Calculated properties

ωB97X-D3(BJ) run on gaseous SnH(OMe)3, name: hydridotrimethoxotin finished: θ_max(O–Sn–O) = 111 °